r²SCAN predicts that rhombohedral CaPt2Al (#166) has an enthalpy of formation of -0.98 eV atom⁻¹.
GGA-PBE predicts that monoclinic GdWB3 (#11) has an enthalpy of formation of -0.55 eV atom⁻¹.
r²SCAN predicts that tetragonal ZrCuSiP (#129) has an enthalpy of formation of -0.79 eV atom⁻¹.
r²SCAN+D4 gives monoclinic OH2I2Cl (#12) (NSP calculation) an enthalpy of formation of -0.55 eV atom⁻¹.